DFT results

Within DFT (r2SCAN), CuAg₆Au₁₂ [R3̄] is found to have an average QTAIM atomic volume of Cu of 12.6 Å^3, an average QTAIM atomic volume of Ag of 15.9 Å^3 and an average QTAIM atomic volume of Au of 18.1 Å^3.
Within r2SCAN+rVV10, Ca₃Zn₂Bi₄ [C2/m] is found to have an average QTAIM atomic volume of Ca of 15.1 Å^3, an average QTAIM atomic volume of Zn of 19.6 Å^3 and an average QTAIM atomic volume of Bi of 41.7 Å^3.
Within DFT (r2SCAN), AgIr₂S₄ [Fd3̄m] is found to have an average QTAIM atomic volume of Ag of 21.6 Å^3, an average QTAIM atomic volume of Ir of 15.9 Å^3 and an average QTAIM atomic volume of S of 19.1 Å^3.
Within r2SCAN+rVV10, CsK₂AlAs₂ [Ibam] is found to have an average QTAIM atomic volume of Cs of 40.3 Å^3, an average QTAIM atomic volume of K of 25.2 Å^3, an average QTAIM atomic volume of Al of 8.6 Å^3 and an average QTAIM atomic volume of As of 50.0 Å^3.
La₃Al₄Ge₂ [C2/m] was studied in DFT (r2SCAN), where its average QTAIM atomic volume of La equals 24.6 Å^3, its average QTAIM atomic volume of Al equals 17.1 Å^3 and its average QTAIM atomic volume of Ge equals 33.1 Å^3.
LaYB12 [P4/mmm] was studied in DFT (r2SCAN), where its average QTAIM atomic volume of La equals 19.5 Å^3, its average QTAIM atomic volume of Y equals 15.2 Å^3 and its average QTAIM atomic volume of B equals 8.8 Å^3.
Within r2SCAN+U, Cs₂TlFeF₆ [Fm3̄m] is found to have an average QTAIM atomic volume of Cs of 34.9 Å^3, an average QTAIM atomic volume of Tl of 26.5 Å^3, an average QTAIM atomic volume of Fe of 7.2 Å^3 and an average QTAIM atomic volume of F of 15.5 Å^3.
Within DFT (r2SCAN), SrPt₂Al [Pnma] is found to have an average QTAIM atomic volume of Sr of 18.0 Å^3, an average QTAIM atomic volume of Pt of 30.1 Å^3 and an average QTAIM atomic volume of Al of 6.6 Å^3.
Within r2SCAN+rVV10, C₁₅H₁₆N₄O [P1̄] is found to have an average QTAIM atomic volume of C of 9.6 Å^3, an average QTAIM atomic volume of H of 6.4 Å^3, an average QTAIM atomic volume of O of 16.8 Å^3 and an average QTAIM atomic volume of N of 12.9 Å^3.
Within DFT (r2SCAN), Ce₅Cu₁₉P₁₂ [P31m] is found to have an average QTAIM atomic volume of Ce of 19.1 Å^3, an average QTAIM atomic volume of Cu of 12.1 Å^3 and an average QTAIM atomic volume of P of 18.2 Å^3.
Within DFT (r2SCAN), CaAg2Ge [Cmc21] is found to have an average QTAIM atomic volume of Ca of 14.1 Å^3, an average QTAIM atomic volume of Ag of 22.5 Å^3 and an average QTAIM atomic volume of Ge of 23.5 Å^3.
Cs₃Au₃As₂ [R3̄m] was studied in r2SCAN+rVV10, where its average QTAIM atomic volume of Cs equals 36.6 Å^3, its average QTAIM atomic volume of Au equals 28.5 Å^3 and its average QTAIM atomic volume of As equals 31.6 Å^3.
Within DFT (r2SCAN), ScHfPTe [R3m] is found to have an average QTAIM atomic volume of Sc of 12.1 Å^3, an average QTAIM atomic volume of Hf of 14.3 Å^3, an average QTAIM atomic volume of P of 25.5 Å^3 and an average QTAIM atomic volume of Te of 33.4 Å^3.
La3PaS7 [Cmcm] was studied in r2SCAN+rVV10, where its average QTAIM atomic volume of La equals 21.5 Å^3, its average QTAIM atomic volume of Pa equals 18.8 Å^3 and its average QTAIM atomic volume of S equals 30.9 Å^3.
ScOs3B4 [Cmcm] was studied in DFT (r2SCAN), where its average QTAIM atomic volume of Sc equals 9.4 Å^3, its average QTAIM atomic volume of Os equals 15.5 Å^3 and its average QTAIM atomic volume of B equals 7.3 Å^3.
La3MgIn2 [P-3m1] was studied in DFT (r2SCAN), where its average QTAIM atomic volume of La equals 27.9 Å^3, its average QTAIM atomic volume of Mg equals 24.5 Å^3 and its average QTAIM atomic volume of In equals 39.3 Å^3.